Computed values

slab model of the monoclinic HfO2 (-111) surface (P21/c, free-standing, 6 cation layers), with 2 H2O taken up on each face, doped with 2 Y for Hf and 1 O vacancy per 44 Å² cell, dopants in the middle layers by LDA on r2SCAN+rVV10 geometries (remark: not checked against measurements) → doping reaction energy (reactant: bixbyite Y2O3, by-product: monoclinic HfO2) 0.704 eV per Y
zinc-blende-type ZnO alloyed with Sc, with cation-site fractions of 8.33% Sc and 4.17% compensating vacancies, stress-free, one quasi-random Zn42Sc4O48 cell by HSE06 on r2SCAN+rVV10 geometries (remark: not checked against measurements) → highest occupied level relative to that of the wurtzite phase, aligned at the anions 0.03 eV, conduction band minimum relative to that of the wurtzite phase, anion-aligned -0.13 eV
4H-SiC, Mg_{Si}-Ti_{Si}, in its lowest form at each charge by DD-r2SCAN (remark: not checked against measurements) → ΔV_rel (q = -1, EF = EV) 13.0 Å^3, Ω_rel for q = -1 with EF at the conduction-band minimum 12.5 Å^3, formation energy shift per percent of tensile biaxial (001) strain, q = -1, at EF = EV -315 meV/%, lowest slope of formation energy vs. tensile strain among defect orientations, uniaxial stress along [100], charge -1, Fermi level at the valence band maximum -173 meV/%, max. dE_f/dε over orientations (uniaxial stress ∥ [100], tensile ε > 0, q = -1, EF = E_VBM) -89 meV/%
intermetallic CuAl (space group C2/m, No. 12), F at a vacancy of Cu near Cu on Al's site, replacing one 2d Al atom, cell with β = 125° by r2SCAN + defect scattering theory (remark: not checked against measurements; another form has nearly the same energy) → average residual resistivity per at.% over crystal directions, dilute limit 20.5 μΩ cm per at.%, dρ_0,a/dc (c → 0) 24.3 μΩ cm per at.%, dilute-limit defect resistivity per at.% for current along b 18.6 μΩ cm per at.%, Δρ0,c per at.% in the dilute limit 17.2 μΩ cm per at.%
gaseous Ni(CH3N(CH3)NH)Cp by ωB97M-V//ωB97X-D3(BJ) → ET − ES 19.5 kJ mol⁻¹
excess Ca atom in non-crystalline Si2N2O, charge +2, Fermi level at mid-gap, mean over cells' lowest sites by HSE06 on r2SCAN geometries (remark: not checked against measurements; a learned potential made the glass; the guest binds to a flaw of the glass in some cells) → solution energy with a gas-phase Ca atom as reference -3.48 eV
a-HfO2 on a-In2O3, O atom (bonded to 1 Al at 1.82 Å and 2 In at 2.09 to 2.28 Å; bonded to the added Al; 3.2 Å into the amorphous In2O3 from the interface) at Al on In's site with added H (charge +3; 4.1 Å into the amorphous In2O3 from the interface) in a stack by PBEsol ΔSCF on HSE06 geometries (remark: atoms' shifts narrowly missed their lab check; one small model of the interface; includes a wider rearrangement of the stack) → ΔEB(O 1s) referenced to the average line position inside the a-In2O3 layer without the defect 0.24 eV, O 1s initial-state shift with respect to the average binding energy in the interior of the amorphous In2O3 without the defect -0.10 eV, O 1s final-state shift, referenced to the mean peak position in the interior of the pristine amorphous In2O3 0.34 eV
amorphous oxide with a metal composition of In:Ga:Zn = 4:1:1, O atom (neighbours In at 2.19 Å (which has 6 O), In at 2.20 Å (6 O), In at 2.24 Å (6 O), In at 2.36 Å (6 O), In at 2.46 Å (6 O)), defect-free, quenched sample 6, 1 eV broadening, energy scale calibrated to ZnO's measured peak by r2SCAN with half a core hole (remark: not checked against measurements; a learned potential made the glass) → O K-edge XAS peak cross-section (1st of 2 peaks) 1.37 Mb, cross section at the 2nd of 2 maxima in the O K-edge NEXAFS 1.31 Mb
bare CoSi2(111), ending in a Si-Co-Si trilayer, ordered monolayer of the phosphonic acid C8H19O3P (R-PO(OH)2 → RPO3H* + ½ H2, R = octyl) by rev-vdW-DF2 (remark: not checked against measurements; a small difference, which magnifies errors; at one density or more, a packing that reacted further is lower, so the layer may not last; at one density or more, a proton has passed between the heads, so the equation gives their average form; at one density or more, includes a rearrangement of the surface) → ΔE_rxn per additional molecule for a coverage change from 3.28 to 4.10 nm⁻² (exothermic if negative) -2.8 eV
amorphous oxide with a metal composition of In:Ga:Zn = 1:3:2, O atom (bonded to 2 Ga and 1 Zn; 2.93 Å from the defect) at interstitial H (charge +1; as a hydroxyl; nearest metals Ga at 2.3 Å, Zn at 2.4 Å, Zn at 2.5 Å, Zn at 2.7 Å and Ga at 2.9 Å) by LAK on r2SCAN geometries (remark: such values missed their lab check; a learned potential made the glass; includes a lasting rearrangement of the glass) → nuclear quadrupole coupling constant C_Q of ¹⁷O 4.21 MHz
intermetallic Mo3Al (space group Pm-3n, No. 223), interstitial B (B_{i}) diffusion by r2SCAN + harmonic transition-state theory (remark: not checked against measurements; most of the impurity would be trapped at vacancies, so a measured diffusivity would be lower) → common logarithm of the diffusion constant in m² s⁻¹ at 100 °C -14.5, common logarithm of the diffusion constant in m² s⁻¹ at 400 °C -11.0, common logarithm of the diffusion constant in m² s⁻¹ at 800 °C -9.4, effective activation energy of diffusivity, −kB d(ln D)/d(1/T), at 400 °C 0.57 eV, base-10 logarithm of the Arrhenius prefactor for diffusion in m²/s at 400 °C -6.8
clean Al(111), ordered monolayer of the carboxylic acid C12H24O3 (R-COOH → RCOO* + ½ H2, R = 11-hydroxyundecyl), 4.15 molecules per nm², 2 per cell by BEEF-vdW on rev-vdW-DF2 geometries (remark: this kind of calculation missed its lab check; such changes were mostly too negative; a thicker slab binds a little more weakly) → work function change upon coating -2.17 eV
reaction Ni(acac)2(g) + 2 SiH4(g) → NiSi2(s) + 2 CH2CCHCCH(g) + 3 H2(g) + 4 H2O(g), acac: acetylacetonate by RPBE//rev-vdW-DF2 (remark: this method missed its lab check, putting depositions too far uphill) → reaction energy (electronic) 5.48 eV, Gibbs reaction energy at 200 °C, all gases at 1 bar each 0.67 eV, Gibbs reaction energy at 300 °C, all gases at 1 bar each -0.26 eV, Gibbs reaction energy at 400 °C, all gases at 1 bar each -1.19 eV
defect complex of an oxygen vacancy and an added nitrogen atom near the a-SiO2/a-InGaZnO4 heterointerface, 1.2 Å into the amorphous InGaZnO4 from interface 2 by HISS (remark: one site in one model; includes a wider rearrangement of the stack; a lower structure may be missing; an unsure charge correction; not checked against measurements) → dissociation energy for release of a free N atom, EF = E_VBM of a-InGaZnO4 9.60 eV
F_O defect in a-In-Zn-O (In/Zn = 5/1), mean over sites by HISS (remark: a learned potential made the glass; not checked against measurements; a lower hop is often missed; one hop doesn't show how mobile it is; the sites that gave a value needn't be typical) → minimum F jump barrier, charge state +1 1.59 eV
gaseous Ru(dmpd)2, name: bis(2,4-dimethylpentadienyl)ruthenium by G0W0@ωB97X-D3(BJ)//ωB97X-D3(BJ) (remark: not checked against measurements) → binding energy of occupied level 7, counted from the highest, with levels of like energy grouped 9.8 eV, binding energy of occupied level 8, counted from the highest, with levels of like energy grouped 10.7 eV, binding energy of occupied level 9, counted from the highest, with levels of like energy grouped 11.6 eV, binding energy of occupied level 10, counted from the highest, with levels of like energy grouped 11.9 eV, binding energy of occupied level 11, counted from the highest, with levels of like energy grouped 12.7 eV, binding energy of occupied level 12, counted from the highest, with levels of like energy grouped 13.1 eV
intermetallic Al3Ir (space group P6_3/mmc, No. 194), O_{i}-Vac_{Al}, vacancy on the 2b Al site by DFT-r2SCAN (remark: the lattice has imaginary phonons in one or more functionals; may depend on the cell's size) → point-defect relaxation volume from a 192-site supercell calculation 4.2 Å^3, shortest defect–Al distance 1.84 Å, offset of the O atom from the centre of the vacant lattice site 1.81 Å
theta-Al2O3, Mg_{Al}-N_{O}, charge +1, spin 1/2, on the O site with 3 Al at a mean 1.83 Å and the Al site with 6 O at a mean 1.93 Å, about C1 symmetry, nucleus: O with 3 Al at 1.73 to 1.87 Å, 2.71 Å from the atom with the most spin by DFT-HSE06 → isotropic hyperfine parameter a for ¹⁷O -6.91 MHz, ¹⁷O anisotropic hfi parameter (A∥ − a)/2 -4.10 MHz, ¹⁷O nuclear quadrupole coupling e²Qq/h 3.78 MHz, nuclear quadrupole coupling asymmetry η 0.18, Voronoi atomic spin population ρ 0.021 electrons, Ns↑ − Ns↓ in the atom's PAW sphere 0.001 electrons
reaction Ru(tmm)(CO)3* → Ru(tmm)(CO)2* + CO* on Ru(10-15) precovered with 11.8 H per nm², 1.69 nm² cell, tmm: trimethylenemethane by optB88-vdW//rev-vdW-DF2 (remark: the same calculation in rev-vdW-DF2 missed its lab check on clean surfaces' barriers; the clean surface's value is doubtful; the top lies below the separated reactants or products) → difference in gas-referenced transition-state energy between the covered and clean surfaces (covered − clean) 1.32 eV
wurtzite GaN (space group P63mc), In on Ga's site next to Mg on Ga's site, charge 0, spin 1/2, about C1 symmetry, nucleus: Ga with 4 N at 1.91 to 1.96 Å, 1.91 Å from the atom with the most spin, the 2nd highest in isotropic coupling's size of 3 such by DD-PBE0 on HSE06 geometries (remark: may not be the lowest state of this charge; the cell is far too small for this state; sensitive to the k-mesh) → ⁶⁹Ga quadrupolar coupling constant CQ -12.3 MHz, Voronoi atomic spin population ρ -0.002 electrons
H_i near the Al2O3/In0.5Ga0.5As(110) interface, 0.1 Å into the In0.5Ga0.5As from interface 2, the lower (110) face of In0.5Ga0.5As against Al2O3, bonded to 1 As at charge +1, bonded to 1 Ga at charge -1 by DFT-r2SCAN (remark: one site in one model; one charge is only metastable; the same calculation in HSE06 missed its lab check) → (0/-1) charge transition level above the VBM of In0.5Ga0.5As -0.16 eV
acid hydrolysis of the Si–H bond in Si(OH)3-H by aqueous H3O⁺, 3 further explicit waters, etchant at 1 mol/L, associative path by r2SCAN-D4/SMD//B3LYP-D4 (remark: this method missed its lab check; probably too high, as the hydronium must stay beside the bond) → ΔG(separated reactants → reactant complex) at 25 °C 21.7 kJ mol⁻¹, free energy of intermediate 1 (adduct) at 25 °C with respect to the separated reactants 61.9 kJ mol⁻¹, second-intermediate free energy referenced to the free reactants (adduct, 25 °C) 58.7 kJ mol⁻¹, Gibbs energy of the third transition state relative to the separated reactants (Si-H breaks and 2 H transfers, 25 °C) 99.6 kJ/mol
HfB2 (space group P6/mmm), Ta migration by the vacancy mechanism, on Hf's site, paired with a vacancy of Hf by RPBE on r2SCAN geometries (remark: not checked against measurements; may not be converged with the cell's size) → solute–vacancy binding energy (positive = attractive) 0.34 eV
reaction MoHCp(CO)3* → MoH(cyclo[CCHCHCHCH])(CO)3* + H* on Mo(110) precovered with 9.1 CO per nm², 1.75 nm² cell by rev-vdW-DF2 (remark: this method missed its lab check on clean surfaces' barriers; the barrier may be too high, as the path starts above the reactants' lowest state; a lower path, on which other bonds change too, may exist) → forward barrier Ea,fwd, referenced to the adsorbed reactant 2.85 eV
amorphous oxide with a metal composition of In:Ga:Zn = 2:1:3, O atom (neighbours Zn at 1.96 Å (which has 4 O), Ga at 1.99 Å (5 O), Zn at 2.03 Å (4 O), Zn at 2.06 Å (4 O); 3.7 Å from the defect) at interstitial H (charge -1; as H on metal; nearest metals Zn at 1.7 Å, Zn at 1.7 Å, Zn at 2.6 Å, Zn at 2.7 Å and Zn at 3.0 Å) by LAK on r2SCAN geometries (remark: such values missed their lab check; a learned potential made the glass; usually not the lowest form at this charge; includes a lasting rearrangement of the glass) → nuclear quadrupole coupling constant C_Q of ¹⁷O 2.39 MHz, asymmetry parameter of the nuclear quadrupole interaction 0.20
2×1-reconstructed (100) face of silicon with one hydrogen atom chemisorbed on every dimer atom, band of the umbrella of CH3 bonded to C (one mode per cell) at the reacting site after the step Si-H* + Ru(EtCp)(dmpd) → Si-Ru(EtCp)* + Hdmpd (dmpd = 2,4-dimethylpentadienyl), 1.2 nm² cell by r2SCAN+rVV10 (remark: not checked against measurements; the product may have lower forms) → IR intensity per cell with the field normal to the surface 0.5 km/mol
single Zn adatom at a close-packed step of Ta(110) by DFT-PBEsol → nearest-neighbour distance to Ta at the foot of the step 2.59 Å, Bader charge at the step's foot -0.31 e, Hirshfeld spin moment, absolute value, at the step's foot 0.00 μB
amorphous In-Zn oxide (In:Zn = 1:3), O atom (bonded to 4 Zn; 3.08 Å from the defect) at an O vacancy with one H 2.2 Å away (charge -1; as H on metal; the missing O was bonded to 1 In and 3 Zn; the metals nearest to the vacant site are Zn at 1.6 Å, In at 1.9 Å, Zn at 2.1 Å, Zn at 2.2 Å and Zn at 3.2 Å) by DFT-r2SCAN (remark: such values missed their lab check; a learned potential made the glass; the structure isn't a minimum in HSE06; it may ionize in a larger cell; metals trap two of the electrons, and in HSE06 such forms are almost never as stable as charge +1) → nuclear quadrupole coupling constant C_Q of ¹⁷O 3.20 MHz, asymmetry parameter of the nuclear quadrupole interaction 0.54
α-cristobalite SiO2(101) with 4.9 Si-CH3 per nm², etch step (*O)3Si(CH3) + HF(g) + HF(g) → (*O)2SiF(CH3) + *OH + HF(g) (HF breaking the Si-O back bond, with a second HF as the proton's relay), 1.63 nm² cell by r2SCAN+rVV10 → slab valence band maximum (VBM) including surface states, relative to vacuum, before reaction -7.32 eV, pre-reaction lowest unoccupied energy level of the slab with respect to vacuum -0.65 eV, highest occupied energy level of the slab relative to vacuum after the reaction step and removal of any gaseous product -7.22 eV, bottom of the slab's unoccupied states relative to vacuum at the end of the step, with any evolved gas removed -0.65 eV
bare Re(0001), ordered monolayer of the carboxylic acid C19H38O2 (R-COOH → RCOO* + ½ H2, R = octadecyl), 3.81 molecules per nm², 1 per cell by rev-vdW-DF2 (remark: not checked against measurements) → reaction energy per molecule relative to the uncoated surface and gas-phase molecules (negative = favorable) -2.89 eV, monolayer formation energy per unit area from the uncoated surface and the gas (negative if favourable) -11.0 eV/nm², bare-substrate work function 5.27 eV
clean Ir(111), N atom (in C8H20N2Si; bonded to H, C and Si) of reacted SiH2(NHtBu)2 (split into C8H20N2Si (on Ir) and 2 × H (on Ir)), coverage 0.63 per nm² by r2SCAN on r2SCAN+rVV10 geometries (remark: other products may be lower) → atoms-in-molecules (AIM) charge on N in the ground state -1.57 e, q_Bader(N) with the core hole (hole charge included) -1.39 e, number of electrons gained by the adsorbate on core-hole formation from Bader analysis, which overestimates the charge transfer 0.70
amorphous InGaZnO4 (cooled at 270 K/ps), Zn atom (bonded to 4 O; 3.80 Å from the defect) at an O vacancy with one H 4.0 Å away (charge -1; as H on metal; the missing O was bonded to 2 In and 1 Ga; the metals nearest to the vacant site are Zn at 1.7 Å, In at 2.0 Å, In at 2.5 Å, Zn at 3.0 Å and Ga at 3.5 Å) by HSE06 on r2SCAN geometries (remark: such values missed their lab check; a learned potential made the glass; it may ionize in a larger cell; metals trap two of the electrons, and in HSE06 such forms are almost never as stable as charge +1) → C_Q (e²qQ/h) of ⁶⁷Zn -13.5 MHz